Calculated properties

| Crystal | Symmetry | Method | Band center ε_4p − E_VBM of occupied Se states [eV] |
|---|---|---|---|
| Hg3In2Se6 | R3 | r²SCAN+rVV10 | -2.41 |